Simulation summary

| formula | case | method | remark | shorter forming-or-breaking Si-O distance at the TS [Å] | longer of the two Si-O distances involved in the reaction at the transition state [Å] | Mo–O distance of the forming or breaking bond in the activated complex [Å] |
|---|---|---|---|---|---|---|
| amorphous SiO2 with 4.1 OH per nm² | reaction O-[C5H13O2Si]* + MoOCl4 → O-MoCl4(O[C5H13O2Si])* at a full inhibitor layer of trimethoxy(propyl)silane (bound by Si(nPr)(OMe)3 + H* → SiC5H13O2* + CH4O; 2.8 per nm²), less one molecule per cell,, 1.45 nm² cell | r²SCAN+rVV10 | an unconfirmed saddle; one patch of a glass that a learned potential made; the slab has a lower form | 1.87 | 2.08 | 2.43 |